γ-InSe (R3m) with 6.25 % of the Se atoms substituted by Br, i.e. 1.1×10²¹ Br per cm³, bulk layered crystal, ordered array of neutral dopants, site bonded to 3 In in the upper half of its layer (along z), undoped r2SCAN+rVV10 lattice, site symmetry 3m, no SOC | HSE06 on r²SCAN+rVV10 geometries (remark: not checked against measurements; another form is close in energy, and other methods may prefer it; its carriers are neither clearly free nor bound) | shift of the valence band edge on doping (aligned at the host's cores): -0.111 eV | spectral weight kept by the valence band edge: 96 % | share of the valence band edge on Br: 1.9 %
2H polytype of MoSe₂ (P63/mmc) with sulfur replacing 6.25% of the selenium (2.0×10²¹ dopant atoms per cm³), layered bulk, periodic dopants (q = 0), undoped r2SCAN+rVV10 cell, w/o SOC | r²SCAN on r²SCAN+rVV10 geometries (remark: not checked against measurements) | shift of the valence band edge on doping (aligned at the host's cores): 0.014 eV | spectral weight kept by the valence band edge: 99 % | share of the valence band edge on S: 2.4 % | shift of the conduction band edge on doping (aligned at the host's cores): 0.013 eV | spectral weight kept by the conduction band edge: 95 % | share of the conduction band edge on S: 1.1 %
GaAs:Ca (F-43m, [Ca] = 1.4×10²¹ cm⁻³, 6.25% of the Ga sublattice), periodic dopants in charge state q = 0, undoped lattice parameters from r2SCAN, w/o SOC | r2SCAN (remark: not checked against measurements) | shift of the valence band edge on doping (aligned at the host's cores): 0.080 eV | spectral weight kept by the valence band edge: 88 % | share of the valence band edge on Ca: 4.4 % | shift of the conduction band edge on doping (aligned at the host's cores): 0.139 eV | spectral weight kept by the conduction band edge: 84 % | share of the conduction band edge on Ca: 0.1 %
InP (F-43m) with Y on 3.12% of the In sites (6.1×10²⁰ cm⁻³), periodic array of neutral dopants, at the undoped r2SCAN+rVV10 lattice, no spin-orbit coupling | r2SCAN (remark: not checked against measurements) | shift of the valence band edge on doping (aligned at the host's cores): -0.061 eV | spectral weight kept by the valence band edge: 97 % | share of the valence band edge on Y: 2.0 % | shift of the conduction band edge on doping (aligned at the host's cores): 0.054 eV | spectral weight kept by the conduction band edge: 95 % | share of the conduction band edge on Y: 0.2 %